Calculated properties

1. hexagonal WAlN2 in P63/mmc: GGA-PBE density ρ 10.42 g/cc, average nearest-neighbor distance ⟨d_NN⟩ 2.081 angstrom, a-axis lattice constant 2.849 angstrom, c-axis length 10.83 angstrom, average of the 6 shortest interatomic distances from the Al site 2.029 angstrom
2. triclinic In2Ga2P2SbAs in P1: r2SCAN meta-GGA density ρ 5.084 g/cc, average nearest-neighbor distance ⟨d_NN⟩ 2.465 angstrom, a-axis lattice constant 7.996 angstrom, lattice parameter b 7.999 angstrom, c-axis length 8.330 angstrom
3. monoclinic NbNiGe2Si2 in C2: GGA-PBEsol density ρ 6.749 g/cc, average nearest-neighbor distance ⟨d_NN⟩ 2.610 angstrom, a-axis lattice constant 4.756 angstrom, lattice parameter b 8.105 angstrom, c-axis length 5.095 angstrom, angle β between the conventional lattice vectors a and c 117.8 degrees
4. rock-salt scandium monophosphide in Fm-3m: GGA-PBEsol density ρ 3.492 g/cc, average nearest-neighbor distance ⟨d_NN⟩ 2.623 angstrom, a-axis lattice constant 5.247 angstrom, average of the 6 shortest interatomic distances from the P site 2.623 angstrom; vs experiment: density = 3.28 g/cm³ (X-ray), a = 5.309 Å (NaCl type, 298 K)